Relaxed structures from a DFT study of Ga on Si's site at the Si core of the 90° Shockley partial in SiC (F-43m)

They can include metastable forms and reference structures, such as a clean host or a free molecule. Learned potentials proposed many of the starting structures, and made any amorphous part.

The defect in the dipole's cell (C288GaSi287, charge +1), relaxed in r2SCAN:
576
Lattice="15.0888 -15.1411 0.0158 16.9147 15.1411 -0.0209 0 0 12.3218" pbc="T T T"
C 8.445 -7.882 0.016
C 15.647 -5.363 0.004
C 20.928 -5.378 0.005
Si 22.701 -4.783 0.022
Si 6.593 -4.686 0.011
Si 17.433 -4.733 0.002
C 22.754 -2.899 0.023
C 27.846 -2.916 0.006
C 6.426 -2.825 0.009
C 12.198 -2.826 0.002
C 17.539 -2.844 -0.001
Si 2.874 -2.203 0.008
Si 14.03 -2.206 0.002
C 2.632 -0.308 0.019
C 14.279 -0.316 0.003
Si 6.028 0.4 0.03
C 16.271 2.211 -0.003
C 27.269 2.157 0.003
Si 18.077 2.843 -0.007
Si 29.044 2.83 -0.009
Si 12.819 2.898 -0.003
C 18.149 4.732 -0.001
C 23.549 4.682 0.027
C 12.86 4.761 0.004
Si 25.352 5.332 0.003
Si 14.627 5.378 0.001
Si 19.948 5.353 0.003
C 9.339 7.245 -0.003
C 19.963 7.249 0.001
C 14.633 7.254 0.004
Si 11.104 7.856 0.019
Si 16.4 7.888 -0.001
Si 21.753 7.883 0.006
C 11.082 9.716 0.046
C 16.362 9.775 -0.006
C 21.724 9.778 -0.004
Si 12.828 10.357 0.004
Si 18.127 10.407 -0.008
C 18.029 12.3 -0.017
Si 10.929 0.494 0.097
Si 23.544 2.757 0.064
Si 24.524 -2.322 0.169
C 25.057 -0.499 0.605
Si 8.748 0.522 1.209
C 26.592 -0.493 1.314
C 13.054 -12.936 1.544
Si 14.813 -12.294 1.548
C 14.739 -10.406 1.547
C 20.028 -10.358 1.533
Si 16.504 -9.768 1.546
C 11.133 -7.891 1.547
C 16.492 -7.883 1.544
C 21.776 -7.877 1.539
Si 12.93 -7.257 1.547
Si 18.261 -7.247 1.543
C 12.97 -5.355 1.548
C 18.293 -5.367 1.542
C 7.556 -5.295 1.546
Si 20.068 -4.75 1.545
Si 9.387 -4.671 1.525
Si 14.774 -4.732 1.546
C 20.15 -2.867 1.538
C 9.494 -2.784 1.543
C 14.881 -2.838 1.547
Si 11.329 -2.188 1.542
Si 16.697 -2.206 1.538
C 22.17 -0.38 1.487
C 16.93 -0.318 1.524
Si 18.759 0.312 1.497
Si 30.175 0.313 1.507
C 3.257 2.233 1.533
C 13.636 2.221 1.539
C 18.956 2.2 1.527
C 8.443 2.332 1.481
Si 20.794 2.806 1.532
Si 4.972 2.921 1.517
Si 15.422 2.852 1.538
Si 10.198 2.951 1.533
C 15.49 4.737 1.541
C 20.845 4.709 1.541
C 26.244 4.665 1.538
C 10.217 4.796 1.538
Si 6.693 5.412 1.511
Si 11.988 5.384 1.545
Si 17.273 5.369 1.539
C 17.288 7.258 1.54
C 22.668 7.251 1.548
Si 13.747 7.874 1.546
Si 19.07 7.889 1.539
C 13.713 9.75 1.547
C 19.037 9.785 1.535
Si 15.463 10.395 1.535
Si 20.818 10.426 1.533
C 15.371 12.281 1.522
Si 17.109 12.928 1.522
C 16.896 14.821 1.512
Si 11.132 -9.806 1.551
Si 23.546 -7.288 1.55
Si 7.547 -7.228 1.557
C 23.543 -5.443 1.558
Si 25.292 -4.835 1.624
C 3.806 -2.814 1.563
Si 21.925 -2.27 1.552
Si 26.966 -2.328 1.553
Si 5.595 -2.161 1.556
C 5.323 -0.259 1.608
C 11.705 -0.302 1.583
Si 3.468 0.349 1.562
Si 13.484 0.337 1.55
Si 26.269 2.728 1.55
Si 22.654 5.329 1.566
C 11.987 7.244 1.556
C 25.264 -2.993 1.714
C 24.383 2.108 1.655
Si 23.92 0.234 1.867
C 9.091 -0.279 2.927
Si 8.618 -2.133 3.03
C 29.282 -0.337 3.008
Si 21.339 0.27 3.017
Si 27.402 0.265 2.961
Si 7.575 2.964 3.025
C 7.576 4.809 3.047
C 15.715 -12.926 3.087
Si 17.459 -12.28 3.09
C 12.052 -10.425 3.087
C 17.394 -10.399 3.086
Si 13.833 -9.783 3.086
Si 19.145 -9.752 3.082
C 8.444 -7.886 3.095
C 13.826 -7.889 3.085
C 19.132 -7.884 3.083
Si 15.608 -7.256 3.084
Si 20.894 -7.268 3.081
Si 10.242 -7.242 3.089
C 15.648 -5.366 3.084
C 20.904 -5.413 3.084
C 10.268 -5.326 3.084
Si 22.67 -4.842 3.091
Si 12.087 -4.713 3.091
Si 17.433 -4.734 3.082
Si 6.657 -4.643 3.088
C 22.677 -3.018 3.088
C 27.849 -2.902 3.101
C 12.185 -2.808 3.105
C 17.536 -2.847 3.079
C 6.65 -2.672 3.085
Si 2.861 -2.204 3.089
Si 14.028 -2.201 3.093
Si 19.326 -2.222 3.076
C 2.624 -0.308 3.086
C 14.276 -0.311 3.103
C 19.543 -0.334 3.055
Si 0.819 0.325 3.069
Si 16.097 0.326 3.079
Si 10.86 0.355 3.102
C 11.012 2.24 3.064
C 16.278 2.212 3.075
C 21.656 2.157 3.095
C 27.244 2.163 3.063
C 5.823 2.352 3.065
Si 18.084 2.842 3.071
Si 29.033 2.818 3.058
Si 12.788 2.86 3.078
C 12.843 4.737 3.083
C 18.156 4.735 3.077
C 23.545 4.681 3.127
Si 25.352 5.327 3.085
Si 9.341 5.406 3.075
Si 14.618 5.365 3.081
Si 19.956 5.358 3.081
C 14.627 7.245 3.084
C 9.338 7.255 3.082
C 19.976 7.264 3.078
Si 11.107 7.851 3.101
Si 16.396 7.883 3.08
Si 21.773 7.904 3.083
C 11.091 9.701 3.128
C 16.359 9.77 3.076
C 21.763 9.829 3.073
Si 12.827 10.359 3.093
Si 18.123 10.404 3.073
C 18.021 12.295 3.066
Si 14.465 12.916 3.054
Si 5.99 0.507 3.188
Si 23.532 2.758 3.184
Si 24.357 -2.346 3.266
C 23.844 -0.512 3.73
Si 8.117 0.518 4.273
C 22.304 -0.501 4.403
C 26.735 -0.381 4.545
C 13.039 -12.94 4.62
Si 14.806 -12.299 4.625
C 14.735 -10.411 4.627
C 20.029 -10.361 4.629
Si 11.151 -9.786 4.63
Si 16.501 -9.771 4.626
C 11.145 -7.883 4.626
C 16.49 -7.887 4.625
C 21.777 -7.875 4.622
Si 12.937 -7.253 4.626
Si 18.258 -7.251 4.622
Si 23.546 -7.278 4.637
Si 7.546 -7.236 4.635
C 12.978 -5.356 4.625
C 18.289 -5.374 4.623
C 23.545 -5.426 4.644
C 7.552 -5.303 4.632
Si 20.062 -4.764 4.622
Si 9.371 -4.674 4.626
Si 14.779 -4.732 4.624
C 20.137 -2.891 4.619
C 3.812 -2.829 4.621
C 14.891 -2.841 4.625
C 9.407 -2.736 4.638
Si 21.908 -2.327 4.61
Si 26.96 -2.272 4.63
Si 5.587 -2.159 4.62
Si 16.7 -2.206 4.621
C 16.927 -0.318 4.617
Si 3.419 0.342 4.635
Si 13.436 0.342 4.645
Si 18.738 0.317 4.6
Si 30.152 0.309 4.568
C 3.255 2.232 4.618
C 13.631 2.222 4.62
C 18.944 2.206 4.615
C 8.433 2.323 4.556
Si 15.422 2.849 4.616
Si 20.774 2.82 4.619
Si 26.339 2.806 4.636
Si 4.975 2.916 4.62
Si 10.193 2.911 4.599
C 15.49 4.735 4.62
C 20.838 4.72 4.626
C 26.28 4.709 4.621
C 10.213 4.77 4.61
Si 22.647 5.34 4.647
Si 6.695 5.41 4.597
Si 11.983 5.375 4.625
Si 17.274 5.366 4.618
C 11.986 7.237 4.638
C 17.288 7.256 4.619
C 22.665 7.258 4.629
Si 13.747 7.869 4.626
Si 19.071 7.886 4.618
C 13.716 9.742 4.627
C 19.038 9.781 4.612
Si 15.462 10.396 4.614
Si 20.818 10.418 4.611
C 15.368 12.286 4.601
Si 17.108 12.929 4.601
C 16.89 14.823 4.581
Si 25.301 -4.824 4.683
C 25.278 -2.973 4.738
Si 11.3 -2.166 4.653
C 5.184 -0.285 4.671
C 11.572 -0.273 4.693
C 24.557 2.141 4.74
Si 24.988 0.26 4.952
C 7.818 -0.287 5.986
Si 21.512 0.261 6.046
Si 8.328 -2.153 6.104
C 19.63 -0.337 6.1
C 29.363 -0.34 6.124
Si 27.567 0.264 6.08
C 21.688 2.158 6.136
C 5.871 2.259 6.144
Si 7.581 2.944 6.106
C 7.576 4.794 6.13
Si 9.342 5.393 6.148
C 18.033 12.299 6.144
Si 14.469 12.907 6.142
C 15.71 -12.927 6.167
Si 17.455 -12.28 6.169
C 12.057 -10.42 6.17
C 17.395 -10.396 6.167
Si 13.836 -9.78 6.169
Si 19.145 -9.738 6.162
C 8.444 -7.883 6.177
C 13.827 -7.887 6.167
C 19.138 -7.867 6.163
Si 15.609 -7.255 6.166
Si 10.244 -7.247 6.165
Si 20.905 -7.249 6.162
C 15.65 -5.365 6.165
C 20.928 -5.378 6.166
C 10.276 -5.332 6.154
Si 22.701 -4.783 6.182
Si 6.605 -4.702 6.171
Si 12.094 -4.722 6.163
Si 17.435 -4.733 6.163
C 22.754 -2.899 6.183
C 27.845 -2.916 6.167
C 6.528 -2.805 6.166
C 12.198 -2.826 6.163
C 17.543 -2.843 6.16
Si 2.879 -2.202 6.169
Si 14.036 -2.203 6.163
Si 19.339 -2.219 6.151
C 2.625 -0.31 6.182
C 14.282 -0.315 6.165
Si 0.809 0.324 6.157
Si 16.089 0.325 6.152
Si 6.041 0.369 6.176
C 16.273 2.212 6.158
C 27.269 2.157 6.164
C 11.062 2.343 6.154
Si 18.078 2.844 6.154
Si 23.544 2.757 6.224
Si 29.044 2.828 6.153
Si 12.822 2.901 6.159
C 18.151 4.734 6.16
C 23.548 4.682 6.188
C 12.863 4.764 6.165
Si 25.352 5.33 6.164
Si 14.629 5.38 6.162
Si 19.95 5.355 6.164
C 9.339 7.244 6.158
C 14.635 7.256 6.165
C 19.966 7.254 6.162
Si 11.104 7.855 6.179
Si 16.401 7.888 6.159
Si 21.757 7.886 6.167
C 11.081 9.716 6.207
C 16.364 9.775 6.155
C 21.733 9.789 6.156
Si 12.827 10.356 6.165
Si 18.129 10.408 6.152
Si 24.524 -2.322 6.33
Si 10.92 0.501 6.282
C 25.057 -0.499 6.766
Si 8.792 0.514 7.342
C 26.591 -0.493 7.475
C 9.409 -2.729 7.609
C 22.17 -0.38 7.648
C 8.445 2.322 7.629
C 13.055 -12.937 7.705
Si 14.813 -12.294 7.708
C 14.74 -10.407 7.708
C 20.03 -10.364 7.691
Si 11.133 -9.809 7.71
Si 16.504 -9.768 7.706
C 11.135 -7.896 7.705
C 16.493 -7.884 7.705
C 21.775 -7.878 7.699
Si 12.932 -7.259 7.707
Si 23.546 -7.288 7.711
Si 7.547 -7.234 7.72
Si 18.261 -7.247 7.704
C 12.974 -5.358 7.705
C 18.294 -5.367 7.704
C 23.542 -5.443 7.719
C 7.553 -5.299 7.708
Si 9.373 -4.67 7.673
Si 14.777 -4.733 7.705
Si 20.068 -4.75 7.706
C 20.151 -2.867 7.7
C 3.826 -2.814 7.715
C 14.888 -2.839 7.704
Si 21.925 -2.27 7.713
Si 26.965 -2.328 7.714
Si 5.614 -2.16 7.731
Si 11.334 -2.166 7.688
Si 16.701 -2.205 7.697
C 11.725 -0.297 7.749
C 16.933 -0.318 7.685
Si 3.467 0.348 7.716
Si 13.491 0.335 7.717
Si 18.76 0.313 7.657
Si 30.174 0.312 7.669
C 3.26 2.231 7.691
C 13.64 2.222 7.7
C 18.957 2.2 7.688
Si 26.269 2.727 7.711
Si 20.794 2.806 7.693
Si 4.978 2.912 7.671
Si 15.424 2.853 7.699
Si 10.199 2.953 7.688
C 15.492 4.738 7.702
C 20.845 4.71 7.702
C 26.244 4.665 7.699
C 10.216 4.797 7.7
Si 22.654 5.329 7.727
Si 6.694 5.41 7.669
Si 11.988 5.385 7.705
Si 17.274 5.37 7.7
C 11.987 7.245 7.716
C 17.29 7.26 7.7
C 22.668 7.252 7.709
Si 13.748 7.875 7.707
Si 19.072 7.89 7.7
C 13.714 9.75 7.708
C 19.041 9.787 7.695
Si 15.463 10.396 7.696
Si 20.823 10.426 7.696
C 15.371 12.281 7.682
Si 17.109 12.928 7.681
C 16.895 14.821 7.675
Si 25.292 -4.835 7.785
C 5.332 -0.265 7.762
C 24.383 2.107 7.816
C 25.263 -2.994 7.875
Si 23.919 0.234 8.028
C 9.068 -0.272 9.094
Si 27.402 0.265 9.122
C 15.716 -12.926 9.247
Si 17.46 -12.279 9.248
C 12.052 -10.425 9.248
C 17.395 -10.399 9.246
Si 13.833 -9.783 9.247
Si 19.146 -9.752 9.24
C 13.826 -7.889 9.246
C 19.132 -7.884 9.243
Si 15.608 -7.256 9.245
Si 20.895 -7.268 9.241
Si 10.242 -7.241 9.24
C 15.649 -5.366 9.244
C 20.904 -5.413 9.245
C 10.268 -5.324 9.223
Si 12.087 -4.714 9.242
Si 17.433 -4.734 9.243
C 22.677 -3.018 9.249
C 12.188 -2.81 9.243
C 17.536 -2.846 9.24
Si 2.864 -2.204 9.246
Si 14.031 -2.2 9.244
Si 19.327 -2.222 9.237
Si 8.612 -2.131 9.198
C 2.632 -0.307 9.245
C 19.543 -0.334 9.216
C 29.281 -0.337 9.169
Si 0.821 0.326 9.229
Si 16.102 0.325 9.241
Si 21.339 0.27 9.178
C 11.011 2.243 9.223
C 16.279 2.212 9.237
C 27.244 2.163 9.224
C 5.825 2.348 9.225
Si 18.085 2.843 9.233
Si 29.033 2.818 9.219
Si 12.789 2.861 9.236
Si 7.579 2.961 9.175
C 12.844 4.738 9.244
C 18.156 4.736 9.238
C 7.577 4.807 9.205
Si 25.352 5.327 9.247
Si 9.342 5.407 9.235
Si 14.618 5.366 9.241
Si 19.956 5.358 9.242
C 14.628 7.246 9.245
C 9.337 7.256 9.243
C 19.976 7.264 9.24
Si 16.396 7.883 9.24
Si 21.773 7.903 9.246
C 16.359 9.771 9.236
C 21.763 9.828 9.236
Si 18.124 10.405 9.233
C 18.023 12.296 9.22
Si 14.465 12.916 9.215
C 8.444 -7.886 9.257
Si 22.67 -4.842 9.252
Si 6.657 -4.645 9.258
C 27.849 -2.902 9.261
C 6.65 -2.675 9.257
C 14.287 -0.311 9.264
Si 10.861 0.359 9.258
Si 5.977 0.507 9.335
C 21.656 2.157 9.256
Si 23.533 2.758 9.345
C 23.545 4.681 9.288
Si 11.108 7.851 9.262
C 11.091 9.701 9.289
Si 12.827 10.36 9.254
Si 24.357 -2.346 9.427
C 23.844 -0.512 9.891
Si 8.128 0.535 10.462
C 22.303 -0.501 10.564
C 9.483 -2.779 10.706
C 26.735 -0.38 10.707
Si 30.152 0.31 10.729
C 8.435 2.337 10.712
C 16.892 14.824 10.741
C 13.04 -12.939 10.781
Si 14.807 -12.298 10.786
C 14.735 -10.41 10.788
C 20.029 -10.357 10.787
Si 11.15 -9.783 10.789
Si 16.501 -9.771 10.787
C 11.143 -7.878 10.783
C 16.49 -7.886 10.786
C 21.778 -7.875 10.782
Si 12.936 -7.251 10.785
Si 18.258 -7.251 10.783
Si 23.547 -7.278 10.799
Si 7.546 -7.229 10.799
C 12.975 -5.355 10.782
C 18.288 -5.374 10.784
C 23.545 -5.426 10.805
C 7.555 -5.298 10.795
Si 20.061 -4.764 10.783
Si 25.302 -4.823 10.844
Si 9.383 -4.669 10.774
Si 14.776 -4.732 10.784
C 20.136 -2.891 10.781
C 3.796 -2.825 10.775
C 14.887 -2.841 10.783
Si 21.907 -2.327 10.771
Si 26.96 -2.271 10.791
Si 5.577 -2.17 10.798
Si 11.303 -2.185 10.794
Si 16.698 -2.206 10.781
C 5.206 -0.282 10.83
C 11.573 -0.281 10.843
C 16.929 -0.318 10.78
Si 13.442 0.34 10.801
Si 18.739 0.316 10.762
Si 3.423 0.351 10.794
C 3.255 2.235 10.777
C 13.629 2.221 10.78
C 18.944 2.205 10.776
Si 15.421 2.849 10.777
Si 20.774 2.82 10.78
Si 26.339 2.807 10.797
Si 4.974 2.924 10.782
Si 10.193 2.918 10.755
C 15.489 4.735 10.781
C 20.838 4.72 10.787
C 26.28 4.71 10.782
C 10.214 4.774 10.771
Si 22.648 5.341 10.809
Si 6.697 5.41 10.757
Si 11.984 5.377 10.785
Si 17.274 5.366 10.779
C 11.986 7.238 10.798
C 17.287 7.256 10.779
C 22.665 7.258 10.79
Si 13.748 7.87 10.787
Si 19.07 7.885 10.78
C 13.716 9.743 10.787
C 19.036 9.781 10.773
Si 15.462 10.396 10.775
Si 20.816 10.419 10.776
C 15.37 12.286 10.761
Si 17.109 12.93 10.76
C 25.279 -2.973 10.899
C 24.557 2.142 10.901
Si 24.988 0.26 11.113
C 7.785 -0.2 12.168
Si 21.512 0.261 12.208
Si 27.567 0.264 12.24
C 15.711 -12.926 12.327
Si 17.455 -12.278 12.332
C 12.056 -10.417 12.331
C 17.395 -10.395 12.327
Si 13.836 -9.778 12.33
Si 19.145 -9.736 12.323
C 13.825 -7.884 12.328
C 19.138 -7.866 12.324
Si 15.608 -7.253 12.327
Si 10.243 -7.242 12.325
Si 20.906 -7.249 12.323
C 10.278 -5.335 12.313
Si 12.092 -4.721 12.323
Ga 8.348 -2.173 12.273
Si 19.337 -2.22 12.313
C 19.63 -0.337 12.262
C 29.363 -0.34 12.284
Si 0.811 0.325 12.317
Si 16.088 0.324 12.313
C 21.688 2.158 12.297
C 5.858 2.281 12.309
C 11.051 2.335 12.313
Si 7.579 2.946 12.271
C 7.576 4.796 12.292
Si 9.342 5.394 12.31
Si 14.471 12.907 12.302
